Computed values

Compound & Space group & Functional & Remark & Energy of mixing from La2NiZnC and La2NiZnB in the P4/mmm structure [meV/atom] \\
\hline
BCLa4Ni2Zn2 & I4/mmm & SCAN+rVV10 & doubtful: the cell and its end members may not have kept one structure & -11.16 \\